crystal  symmetry  theory  result
MgMn2B4  Immm  r2SCAN meta-GGA  shear modulus 174 GPa; Young's modulus 390 GPa
In2GeSe5  R-3m  r2SCAN+rVV10  density 6.03 g/cm³; energy above competing phases 224 meV/atom; cohesive energy 3.17 eV/atom; states at Fermi level 0.18 per eV per atom